With GGA-PBE, we obtain for Ba2TiSnO6 (Pmm2) (+1% biaxial strain in the (010) plane) an atomic volume of 14 A^3/atom.
Calculations on SiGe (Pmma) (+2.4% biaxial strain in the (100) plane) with WC yield an atomic volume of 23 A^3/atom.
Calculations on D022 titanium trialuminide (under 1.5 GPa pressure) with GGA-PBEsol yield an atomic volume of 15 A^3/atom.
Calculations on CsLiTa2O6 (Pmm2) with SevenNet-0 (machine-learned potential) yield an atomic volume of 19 A^3/atom.
With CHGNet 0.3.0+D3(BJ) (machine-learned potential), we obtain for Rb4TiPtBr12 (#164) ((0001) biaxial strain, ε = +1.6%) an atomic volume of 31 A^3/atom.
Calculations on PdPtSbBi (P3m1) with GGA-PBE yield an atomic volume of 22 A^3/atom.
With PET-OMAD-S+D3(BJ) (machine-learned potential), we obtain for Al4Se3S (#156) an atomic volume of 23 A^3/atom.
Calculations on AuTlTe2 (#119) ((001) biaxial strain, ε = -1.5%) with MACE-MPA-0 (machine-learned potential) yield an atomic volume of 30 A^3/atom.
Calculations on GaPt7 (#225) with GGA-PBEsol yield an atomic volume of 15 A^3/atom.
With GGA-PBE, we obtain for Si2CGe (#115) an atomic volume of 15 A^3/atom.
Calculations on ZrMoCSi (#160) with GGA-PBEsol yield an atomic volume of 14 A^3/atom.
With GFN1-xTB (tight binding), we obtain for GaAlP2 (#8) (+2.4% strain applied along the [010] axis) an atomic volume of 22 A^3/atom.